crystal  space group  case  theory  remark  surface energy γ [J m⁻²]
Al3Ni2Ta  P4/mmm  (1 1 0) face, t_film = 4.0 Å  PET-OMat-S (machine-learned potential)  -  1.71
NiIrY2  Amm2  (0 1 0) face, t_film = 7.7 Å  r2SCAN  -  1.42
Ni6Pt5Co  Immm  (0 0 1) face, t_film = 11.2 Å  PBEsol  -  2.32
IrLaGe2Si  I4mm  (1 0 0) face, t_film = 8.8 Å  r2SCAN  -  1.14
AuYMg2  Cmcm  (1 1 0) face, t_film = 12.1 Å  PBEsol  -  1.17
Ta3Mo  Pmma  (100) surface, 11.5 Å film  PET-OMat-S (machine-learned potential)  -  2.40
L12 Ir3Ti  -  (3 1 1) face, t_film = 6.9 Å  HSE06  doubtful: it includes the strain energy of another functional's geometry  3.42
In6Y2La  P6/mmm  (10-10) face, t_film = 14.7 Å  r2SCAN  -  0.73
ordered Sc2AgIn0.5Al0.5  R-3m  (10-10) face, t_film = 5.6 Å  PBEsol  -  1.39
Rb2CrCl4  I4/mmm  (001) surface, 7.9 Å film  PBEsol+U  doubtful: it includes the strain energy of another functional's geometry  0.09
FrICl2  R-3m  (11-20) face, t_film = 9.5 Å  PET-MAD-S 1.6+D3(BJ) (machine-learned potential)  -  0.26
Zr6PdTe2  P-62m  (10-10) surface, 20.0 Å film  HSE06  doubtful: it includes the strain energy of another functional's geometry  1.42
Ga3RhSc4  P4/mmm  (1 1 0) face, t_film = 9.3 Å  HSE06  doubtful: it includes the strain energy of another functional's geometry  1.34
Mn2La3N5  Immm  (0 1 0) face, t_film = 7.5 Å  PET-OMat-S (machine-learned potential)  not the ground state  1.13
CaV2O6  C2/c  (001) surface, 5.6 Å film  r2SCAN+D3(BJ)  -  0.60
HfGaAl  P4/nmm  (100) surface, 3.8 Å film  r2SCAN+SOC  doubtful: it includes the strain energy of another functional's geometry  1.75